First-principles data

formula & symmetry & case & theory & remark & result \\
\hline
cubic yttrium(III) oxide & Ia$\bar{3}$ & Al$_{Y}$-V$_{O}$ pair, charge +2, C1 symmetry, local vibrational mode: the 2nd highest of 3, mostly of atoms other than the defect's Al & PBEsol at r2SCAN's lattice & its lab check passed, but had no case like this; the structure may be metastable in r2SCAN; may lie within the host's longitudinal optical band & harmonic wavenumber 624 cm-1 \\
diffusion of the pair of substitutional Cu and a vacancy on Si sites in bulk MnP-type NiSi & - & - & DFT-r2SCAN & not checked against measurements & migration barrier 1.12 eV \\